Simulation summary

otherwise Br-covered Si(001) with a (2×1) reconstruction, reaction Si2H6(g) → SiH3* + SiH3* (dissociative adsorption) at the two atoms of one dimer (bare Si and bare Si), in-plane supercell area 2.36 nm² / r2SCAN+rVV10 / product r(Si–Si), min of 2 new bonds: 2.36 Å / bond length r(Si–Si) in the reaction product (longer of two bonds created): 2.36 Å